Calculated properties

Crystal  Space group  lab value  Theory  Slope of ω(P) for the highest-energy phonon [cm-1/GPa]  Grüneisen parameter of the highest-frequency mode  min. Grüneisen γ (modes ≥ 50 cm-1)  Modulus of volume elasticity [GPa]
Ca-In compound CaIn  I4/mmm, no. 139  -  r²SCAN  7.4  1.40  0.2  38
A15 V3Ge  Pm-3n  bulk modulus 168 GPa  r²SCAN  3.3  2.33  0.6  197